Calculated properties

We ran hybrid DFT (HSE06) on Cd_Ge in α-germanium (at the measured lattice, charge 0, spin 1, about C3v symmetry, nucleus: Ge with 4 Ge at 2.44 to 2.46 Å, 2.44 Å from the atom with the most spin, mean of 6 alike) (remark: probably depends on the cell's size; sensitive to the k-mesh; the isotropic part lacks core polarization) and found that its isotropic component of the germanium-73 hyperfine tensor is 0.28 MHz and its anisotropic ⁷³Ge hyperfine coupling constant b (A∥ = a + 2b) is -0.99 MHz.